{"compound": "Mg₄Nb₂S₉", "space_group": "No. 176", "method": "r²SCAN", "volume [Å³ per atom]": 20.6}